Simulation summary

[r2SCAN+rVV10] H2S adsorbed on W(110)-(2×1)-O with 0.5 ML O in threefold hollows, adsorbed as the whole molecule, 0.88 per square nanometre (remark: at best metastable, as a reacted form is lower in r2SCAN+rVV10): shortest bond from adsorbate S to surface W = 2.57 Å, largest change in S-H bond length on adsorption = 0.014 Å
[rev-vdW-DF2//r2SCAN+rVV10] fivefold-coordinated site on the α-AlF3 (01-12) surface, reaction Al(CH3)2* + F* → Al vacancy + AlF(CH3)2(g) at a top Al atom (originally bonded to 5 F), 1.92 nm² supercell (remark: not checked against measurements): desorption energy of the etch product = 2.63 eV